Computed values

We ran HSE06 on Ba5F36GeK6Li5RbZn6 (#8) and found that its calculated least direct gap is 5.46 eV. When MnO3Si (#15) is calculated with r2SCAN+U, the density is 3.75 g/cm³ and the energy above competing phases is 5 meV/atom. In the lab, MnO3Si (rhodonite, P-1) shows a density of 3.62 g/cm³ (natural mineral, may contain Ca). When the Pr-Pt-In compound Pr2Pt2In (#127) is calculated with r2SCAN, the volume is 24.2 Å³/atom. We ran r2SCAN+rVV10 on cobalt zinc gallium silicide (Co2ZnGa4Si) (#3) and found that its formation energy is -0.17 eV/atom. We ran r2SCAN on the (21-31) face of Sc-Co-Ga compound Sc2Co3Ga (#166) and found that its work function is 3.57 eV. When B2CrO6Zn (#148) is calculated with r2SCAN+rVV10, the bulk modulus is 188 GPa. When In6IrO12 (R-3) is calculated with HSE06, the calculated least direct gap is 1.91 eV and the calculated band gap with spin-orbit coupling is 1.70 eV. When the (103) surface of LiAuO2 (P42/mmc) is calculated with r2SCAN (remark: may be polar), the surface energy is 1.38 J/m2.